We ran hybrid DFT (HSE06) on a neutral N_i center in LaCaN4 [C2, no. 5] (24-atom supercell, referenced to the pure elements) (remark: doubtful: it includes the strain energy of another functional's geometry) and found that its formation energy E_f is 1.7 eV.
When a neutral Vac_F center (site 1 of 2) in Ba2GeTe2F2 [P-4m2, no. 115] (28-atom supercell, referenced to the pure elements) is calculated with DFT (r2SCAN), the formation energy E_f is 6.5 eV.
We ran hybrid DFT (HSE06) on a neutral Ti vacancy in Hf3NbTi2C6 [C2/m] (24-atom cell, from the pure elements) (remark: doubtful: it includes the strain energy of another functional's geometry) and found that its formation energy E_f is 10.0 eV.
When a neutral Pd_Te center in PdSrTe [P6_3/mmc, no. 194] (24-atom supercell, referenced to the pure elements) is calculated with hybrid DFT (HSE06) (remark: doubtful: it includes the strain energy of another functional's geometry), the formation energy E_f is 2.8 eV.
When a neutral Ge_Zn center (5-fold site) in Ga4Zn3Sr2Ge [P-4m2, no. 115] (30-atom supercell, referenced to the pure elements) is calculated with DFT (r2SCAN), the formation energy E_f is -0.1 eV.
When a neutral Vac_Si center (next to 4 Ge) in SnGe6Si [Cm, no. 8] (48-atom supercell, referenced to the pure elements) is calculated with hybrid DFT (HSE06) (remark: doubtful: it includes the strain energy of another functional's geometry), the formation energy E_f is 2.8 eV.
We ran hybrid DFT (HSE06) on a neutral Vac_S center (site 5 of 5) in Zn5CdS5Se [Cm, no. 8] (36-atom supercell, referenced to the pure elements) and found that its formation energy E_f is 3.6 eV.
We ran DFT (PBEsol) on a neutral Vac_O center (site 1 of 6) in ZnO [P3m1, no. 156] (in the oxygen-rich limit, using a cell of 36 atoms) and found that its formation energy E_f is 3.8 eV.